At the HSE06 level, triclinic Na$_{4}$SeO$_{5}$ [P-1, No. 2] shows a theoretical energy band gap of 3.38 eV. According to r2SCAN, Zr2CrIr2CuAl2 [P-4m2] has a theoretical energy band gap of 0.00 eV.